- alpha-quartz germanium dioxide (P3121, No. 152), complex of a fluorine-for-oxygen substitution and a hafnium-for-germanium substitution, charge 0, spin 1/2, about C1 symmetry, nucleus: F with 1 Hf at 1.97 Å, part of the defect, 2.41 Å from the atom with the most spin: DD-PBE0 on HSE06 geometries (remark: this charge is never the stable one) a_iso(¹⁹F) 487 MHz, axial component b of the fluorine-19 hyperfine interaction (A∥ = a_iso + 2b) 164 MHz, Voronoi spin population of the atom 0.110 electrons
- SiH3Cl* → SiH2Cl* + H* on Ni/Si-terminated NiSi(111) with 1.9 acac per nm², 1.54 nm² cell, acac: acetylacetonate: harmonic transition-state theory on RPBE//rev-vdW-DF2 (remark: getting through the layer probably has a higher barrier; the reactant is unbound in this method, so this means little) log10(k_1/s⁻¹), forward step, T = 200 °C 9.8, log10(k_1/s⁻¹), forward step, T = 300 °C 10.2, log10(k_1/s⁻¹), forward step, T = 400 °C 10.5